DFT results

crystal, symmetry, case, theory, result
Au1 Ca2, "I4/mmm, no. 139", -, SevenNet-0 (machine-learned potential), elastic modulus C44 9.59 GPa; isotropic Poisson ratio (VRH) 0.324; longitudinal sound speed in the polycrystalline material 2.905 km s⁻¹; transverse wave speed c_T in a polycrystalline solid 1.481 km s⁻¹; θ_D from elastic constants 159.3 K
Cs1 I6 La1 Rb2, "R3, no. 146", -, PET-MAD-S 1.6+D3(BJ) (machine-learned potential), elastic modulus C44 2.99 GPa; isotropic Poisson ratio (VRH) 0.396; longitudinal sound speed in the polycrystalline material 1.845 km s⁻¹; transverse wave speed c_T in a polycrystalline solid 0.766 km s⁻¹; θ_D from elastic constants 68.47 K
ordered Hg0.5Zn0.5S0.5Se0.5, "P63mc, no. 186", -, PET-OMat-S (machine-learned potential), elastic modulus C44 19.48 GPa; isotropic Poisson ratio (VRH) 0.318; longitudinal sound speed in the polycrystalline material 3.615 km s⁻¹; transverse wave speed c_T in a polycrystalline solid 1.867 km s⁻¹; θ_D from elastic constants 212.2 K
C4 Si3 Ti1, "P3m1, no. 156", -, PET-MAD-S 1.6 (machine-learned potential), elastic modulus C44 89.09 GPa; isotropic Poisson ratio (VRH) 0.226; longitudinal sound speed in the polycrystalline material 10.45 km s⁻¹; transverse wave speed c_T in a polycrystalline solid 6.214 km s⁻¹; θ_D from elastic constants 920.9 K
Mo1 Nb1 W4, "P3m1, no. 156", -, GGA-PBEsol, "elastic modulus C44 146.7 GPa; direction-averaged ω_p 7.557 eV; in-plane Drude plasma frequency 7.584 eV; ħω_p,c 7.501 eV; ρ_0λ averaged over transport directions 8.188 10⁻¹⁶ Ω m²; in-plane ρλ product 8.206 10⁻¹⁶ Ω m²"
ordered Mg0.8Zn0.2Te, "I-4m2, no. 119", -, PET-OMat-S (machine-learned potential), elastic modulus C44 17.68 GPa; isotropic Poisson ratio (VRH) 0.336; longitudinal sound speed in the polycrystalline material 3.660 km s⁻¹; transverse wave speed c_T in a polycrystalline solid 1.821 km s⁻¹; θ_D from elastic constants 188.7 K
Ag1 Cu1 In4, "P4/mmm, no. 123", -, SevenNet-l3i5 (machine-learned potential), elastic modulus C44 9.01 GPa; isotropic Poisson ratio (VRH) 0.410; longitudinal sound speed in the polycrystalline material 2.889 km s⁻¹; transverse wave speed c_T in a polycrystalline solid 1.126 km s⁻¹; θ_D from elastic constants 132.1 K
Li1 Rb1 Se1, "P4/nmm, no. 129", lattice parameters set to KLiSe values, PET-OMat-S (machine-learned potential), elastic modulus C44 10.99 GPa; isotropic Poisson ratio (VRH) 0.290; longitudinal sound speed in the polycrystalline material 3.682 km s⁻¹; transverse wave speed c_T in a polycrystalline solid 2.002 km s⁻¹; θ_D from elastic constants 227.6 K
ordered InP0.4As0.4Sb0.2, "I-4m2, no. 119", -, GGA-PBEsol, elastic modulus C44 34.43 GPa; isotropic Poisson ratio (VRH) 0.298; Vickers hardness predicted by an empirical model 3.965 GPa; longitudinal sound speed in the polycrystalline material 4.136 km s⁻¹; transverse wave speed c_T in a polycrystalline solid 2.219 km s⁻¹; θ_D from elastic constants 242.2 K
Al2 As1 Ga1 P2, "I-4m2, no. 119", -, GFN1-xTB (tight binding), elastic modulus C44 45.06 GPa; isotropic Poisson ratio (VRH) 0.282; Vickers hardness predicted by an empirical model 5.248 GPa; longitudinal sound speed in the polycrystalline material 5.883 km s⁻¹; transverse wave speed c_T in a polycrystalline solid 3.241 km s⁻¹; θ_D from elastic constants 385.0 K
Au1 Ba1 Ga1 Sn2, "I4mm, no. 107", -, PET-OMat-S (machine-learned potential), elastic modulus C44 28.52 GPa; isotropic Poisson ratio (VRH) 0.321; longitudinal sound speed in the polycrystalline material 3.111 km s⁻¹; transverse wave speed c_T in a polycrystalline solid 1.596 km s⁻¹; θ_D from elastic constants 177.1 K
Ge1 Ni2 P1 Y1, "I4mm, no. 107", -, PET-OMat-S (machine-learned potential), elastic modulus C44 77.34 GPa; isotropic Poisson ratio (VRH) 0.294; longitudinal sound speed in the polycrystalline material 5.530 km s⁻¹; transverse wave speed c_T in a polycrystalline solid 2.988 km s⁻¹; θ_D from elastic constants 401.9 K